First-principles data

| crystal | space group | case | theory | result |
|---|---|---|---|---|
| NbV2O6 | #1 | - | r2SCAN+U and HSE06 | ε_inf 5.35; ε_ion 12.5; refractive index (RI) 2.31; double refraction 0.148; normal-incidence reflectance below the band gap 0.157; electronic dipole polarizability 14.6 Å³ per formula unit |
| Zn3SeS2 | #9 | - | r²SCAN | one-dimensional r.m.s. amplitude of vibration of zinc atoms at 0 K 0.047 Å; one-dimensional r.m.s. amplitude of vibration of selenium atoms at 0 K 0.041 Å; one-dimensional r.m.s. amplitude of vibration of sulfur atoms at 0 K 0.049 Å |
| CaVO2 | #166 | - | r2SCAN+U | one-dimensional r.m.s. amplitude of vibration of calcium atoms at 0 K 0.043 Å; one-dimensional r.m.s. amplitude of vibration of vanadium atoms at 0 K 0.039 Å; one-dimensional r.m.s. amplitude of vibration of oxygen atoms at 0 K 0.053 Å |
| CdMoTeO6 | #113 | negative charge carriers (e⁻) | HSE06 + SOC | S at carrier concentration 1e+18 cm⁻³ and T = 300 K -693 μV/K; S at carrier concentration 1e+19 cm⁻³ and T = 300 K -495 μV/K; S at carrier concentration 1e+20 cm⁻³ and T = 300 K -300 μV/K; S at carrier concentration 1e+21 cm⁻³ and T = 300 K -116 μV/K |